First-principles data

Crystal, Case, Functional, Remark, Largest depth attained by F along the inward normal from the uppermost host atom (negative above it) [Å], Distance of closest approach between the projectile and any Br atom [Å], Distance of closest approach between the projectile and any Si atom [Å], Maximum E_recoil over all Si atoms of the slab [eV], Maximum E_recoil over all Br atoms of the slab [eV]
Si(100)-(2×1):Br with one Br per dimer Si atom, "one impact of a neutral 5 eV F atom, normal incidence, aimed 0.1 Å from the highest Si atom, on a line passing 0.77 Å from an Br 2.1 Å above the top and 0.10 Å from an Si at the top, slab at 0 K", r²SCAN molecular dynamics, "one trajectory, not a mean", -3.18, 1.49, 3.25, 0.09, 1.97